When MgCo2O4 (magnesium cobaltite) (Pmmn) is calculated with PBE, the a-axis lattice constant is 5.627 Å, the lattice constant b is 9.983 Å, the unit cell dimension c is 4.875 Å, the mass density is 5.000 g/cm^3, the average nearest-neighbor distance ⟨dNN⟩ is 1.927 Å and the minimum pair distance r_min around Co sites is 1.894 Å.
We ran PBE+D3(BJ) on ReMo3S8 (P-6m2) (pressurized to 0.5 GPa) and found that its a-axis lattice constant is 3.140 Å, its unit cell dimension c is 23.83 Å, its mass density is 5.964 g/cm^3, its average nearest-neighbor distance ⟨dNN⟩ is 2.397 Å, its shortest Re–neighbor distance in the first coordination shell is 2.395 Å and its longest Re–neighbour distance in the first coordination sphere is 2.395 Å.
We ran r2SCAN+D3(BJ) on klockmannite copper(II) selenide and found that its a-axis lattice constant is 3.964 Å, its unit cell dimension c is 17.20 Å, its mass density is 6.068 g/cm^3, its average nearest-neighbor distance ⟨dNN⟩ is 2.350 Å and its minimum pair distance r_min around Cu sites is 2.288 Å. When it is measured, a = 3.93, c = 17.22 Å (klockmannite) and the density is 5.99 g/cm³ (298 K).
We ran PBEsol on SnSi3O8 (C2) and found that its a-axis lattice constant is 7.174 Å, its lattice constant b is 7.130 Å, its unit cell dimension c is 7.210 Å, its mass density is 2.980 g/cm^3, its average nearest-neighbor distance ⟨dNN⟩ is 1.660 Å and its ∠(a, c) of the conventional cell is 90.32 °.
When ordered In0.75Ga0.25P0.25As0.75 (Pm) (+2.4% biaxial strain parallel to (100)) is calculated with PBEsol, the a-axis lattice constant is 5.775 Å, the lattice constant b is 4.290 Å, the unit cell dimension c is 17.18 Å, the mass density is 5.227 g/cm^3, the average nearest-neighbor distance ⟨dNN⟩ is 2.535 Å and the shortest In–neighbor distance in the first coordination shell is 2.553 Å.
When ordered Hf0.75Zr0.25O2 (I-42m) is calculated with PBEsol, the a-axis lattice constant is 5.036 Å, the unit cell dimension c is 10.29 Å, the mass density is 9.610 g/cm^3, the average nearest-neighbor distance ⟨dNN⟩ is 2.059 Å, the shortest O–neighbor distance in the first coordination shell is 2.054 Å and the longest O–neighbour distance in the first coordination sphere is 2.582 Å.
When Ag2Mg3Li3 (Amm2) is calculated with PBEsol, the a-axis lattice constant is 4.808 Å, the lattice constant b is 5.897 Å, the unit cell dimension c is 10.17 Å, the mass density is 3.565 g/cm^3, the average nearest-neighbor distance ⟨dNN⟩ is 2.854 Å and the shortest Mg–neighbor distance in the first coordination shell is 2.811 Å.
When Ti2HfBa3O9 (Amm2) (+2% axial strain in the [001] direction) is calculated with PBE, the a-axis lattice constant is 4.059 Å, the lattice constant b is 17.39 Å, the unit cell dimension c is 5.913 Å, the mass density is 6.606 g/cm^3, the average nearest-neighbor distance ⟨dNN⟩ is 2.124 Å and the shortest Hf–neighbor distance in the first coordination shell is 2.035 Å.